Simulation summary

PBE predicts that the (010) surface of PdSe2 in Pa-3 (9.5 Å film) (remark: doubtful: it includes the strain energy of another functional's geometry) has a surface energy σ of 0.13 J/m^2. PET-MAD-S 1.6 (machine-learned potential) predicts that the (10-10) surface of TiNbC2 in No. 166 (4.5 Å thick film) has a surface energy σ of 4.12 J/m^2. PET-OMAD-S+D3(BJ) (machine-learned potential) predicts that the (11-20) surface of ferroelectric LiNbO3 in R3c (7.8 Å film) has a surface energy σ of 1.62 J/m^2. RPBE predicts that the (110) surface of rock-salt CsF (12.6 Å thick film) has a surface energy σ of 0.29 J/m^2.